compound, method, N-H separation at the saddle point for the dissociating bond [Å], TS I···H distance (bond formation) [Å], "imaginary frequency of the transition state (magnitude, rigid slab) [1/cm]", net charge on the adsorbate at the saddle point (Bader partitioning) [e], ZPVE correction to the forward barrier height [eV]
process Hf(NH3)I4(a) → Hf(NH2)(HI)I3(a) at the Hf/N-terminated HfN(100) surface, rev-vdW-DF2, 1.61, 1.78, 181, -0.83, -0.19